Simulation summary

[r2SCAN+D3(BJ)] AsSbOS2 in P4/nmm: crystal density = 4.932 g cm⁻³, ⟨dNN⟩ = 2.355 Å, lattice constant a = 3.723 Å, c-axis length = 13.45 Å, ⟨d⟩ from the As site to its 4 NNs = 2.155 Å
[OFR2] Ti5C2N3 in P-6m2: E_f = -1.10 eV atom⁻¹